Calculated properties

We ran PBEsol+U on ferrotapiolite (iron(II) tantalate) (spins antiparallel between neighbouring (001) planes) and found that its largest spin moment on one atom is 3.704 μB. In the lab, FeTa2O6 (P42/mnm) shows an ordered moment of 4.08 μB (for Fe).

When BiMn2ScO6 in R3, rhombohedral is calculated with HSE06, the largest spin moment on one atom is 4.329 μB.

When CCoTS in Fmm2, orthorhombic (under uniaxial strain of +3% in the [010] direction, other dimensions fixed) is calculated with PBEsol, the largest spin moment on one atom is 1.861 μB, the energy relative to the unstrained cell is 6.134 meV/atom and the uniaxial stress, positive in tension is 3.830 GPa.

When BaSr2Co2O6 in I4/mmm, tetragonal is calculated with PBE+U, the largest spin moment on one atom is 2.840 μB.

When Rb2Fe3HfF12 in C2/m, monoclinic is calculated with r2SCAN, the largest spin moment on one atom is 3.700 μB.

We ran rSCAN on Cu2MgMn3O8 in R-3m, rhombohedral and found that its largest spin moment on one atom is 3.034 μB.

We ran PBE+U on LiMnAsO5 in P-1, triclinic and found that its largest spin moment on one atom is 3.150 μB.

We ran PBE on Mo4Co3 in R3, rhombohedral (at a pressure of 10 GPa) and found that its largest spin moment on one atom is 0.194 μB.